Calculated properties

a study of an altermagnet's splitting in HSE06 (with r2SCAN's k-mesh correction) gives ZnMn2(BO3)2 in P21212, orthorhombic (remark: from a coarse k-mesh) an average altermagnetic spin splitting (HSE06) of 0.074 eV.
DFT-PBEsol gives CsMn2Sb2 (cesium manganese antimonide) in I4/mmm, tetragonal a V/N of 27 A^3/atom.
DFT (r2SCAN) gives RbCdBr3 (rubidium cadmium bromide) in I4/mcm, tetragonal a calculated band gap of 2.0 eV.
DFT-PBE gives KGdZnS3 (potassium gadolinium zinc sulfide) in Cmcm, orthorhombic a heat of formation of -1.5 eV atom⁻¹.